BaCuSb (P63/mmc): calculated and measured properties

Lattice constant c. Calculations give 9.588 Å with r²SCAN. Experiment gives 9.412 Å (BeZrSi type).

Lattice constant a. Calculations give 4.545 Å with GGA-PBEsol and 4.59 Å with r²SCAN. Experiment gives 4.614 Å (BeZrSi type).